Calculated properties

YAgCu (space group I4mm); PET-OMAD-S (machine-learned potential) (remark: without LO-TO splitting); ω_max(Γ) 192 cm^-1
NbRh2Al3 (space group P4/mmm); OFR2; volume per atom 14 Å³/atom
SnBrI3 (space group P21); r2SCAN+D3(BJ); Voigt–Reuss–Hill shear modulus 2.79 GPa; Young's modulus (Voigt–Reuss–Hill average) 7.13 GPa; Poisson's ratio from the Hill-averaged bulk and shear moduli 0.277
InAg8Au2Sb (space group No. 12), under 10 GPa; DFT (PBEsol); volume per atom 16 Å³/atom